DFT results

crystal, case, method, remark, result
"hydroxylated α-Al2O3(0001), with 15.3 bridging OH per nm²", "Ru atom (in a molecule with no bond to the surface; bonded to 7 C) of intact adsorbed tricarbonyl(2,3-dimethylbutadiene)ruthenium, coverage 0.73 per nm²", HSE06 ΔSCF on r2SCAN+rVV10 geometries, not checked against measurements; less sure for a transition metal in a compound, core-level Ru 3d5/2 binding-energy shift (relative to Ru bonded to 7 C in gaseous Ru(dmbd)(CO)3) -1.24 eV
pristine Rh(111), "Ru atom (bonded to H and 6 C, and to 3 Rh of the surface) of intact adsorbed Ru(EtCp)2, 1.01 nm⁻² coverage", RPBE ΔSCF on r2SCAN+rVV10 geometries, "not checked against measurements; partly dissociated, with a bond stretched by over 18%; less sure for a transition metal in a compound", "core-level Ru 3d5/2 binding-energy shift (relative to Ru bonded to 10 C in gaseous Ru(EtCp)2, after adding the adsorbate-free surface's work function) -0.75 eV"
bare RuAl (110) substrate, "Ru atom (bonded to 7 C, and to 2 Al and Ru of the surface) of intact adsorbed (2,4-dimethylpentadienyl)(ethylcyclopentadienyl)ruthenium, 1.00 nm⁻² coverage", RPBE ΔSCF on r2SCAN+rVV10 geometries, "not checked against measurements; partly dissociated, with a bond stretched by over 18%; less sure for a transition metal in a compound", "core-level Ru 3d5/2 binding-energy shift (relative to Ru bonded to 10 C in gaseous Ru(EtCp)(dmpd), after adding the adsorbate-free surface's work function) -1.08 eV"